First-principles data

* vanadium disilicide (P6222), 0.2 atomic percent excess vanadium: RPBE + transition-state theory with r2SCAN vibrations (remark: the same calculation in r2SCAN missed its lab check on diffusion in compounds; leaves out a mechanism that could be faster; a lower path may exist) Arrhenius activation energy at 300 °C of the net-transport (not tracer) diffusivity of V (in the basal plane) 5.31 eV, log10 of the net-transport (not tracer) diffusivity of V in cm²/s at 100 °C (in the basal plane) -72.2, log10 of the net-transport (not tracer) diffusivity of V in cm²/s at 300 °C (in the basal plane) -47.2, log10 of the net-transport (not tracer) diffusivity of V in cm²/s at 400 °C (in the basal plane) -40.2
* vanadium trialuminide (I4/mmm), Al-rich by 0.2 at.%, D0_22 phase: r2SCAN + transition-state theory with r2SCAN vibrations (remark: this method missed its lab check on diffusion in compounds; a lower path may exist; uses lower magnetic states in which it wasn't relaxed) Arrhenius activation energy at 300 °C of the net-transport (not tracer) diffusivity of V (along c) 4.87 eV, log10 of the net-transport (not tracer) diffusivity of V in cm²/s at 100 °C (along c) -65.5, log10 of the net-transport (not tracer) diffusivity of V in cm²/s at 300 °C (along c) -42.5, log10 of the net-transport (not tracer) diffusivity of V in cm²/s at 400 °C (along c) -36.1, prefactor of the net-transport (not tracer) diffusivity of V (along c) 2 cm²/s, activation volume of the net-transport (not tracer) diffusivity of V (along c) 1.44 atomic volumes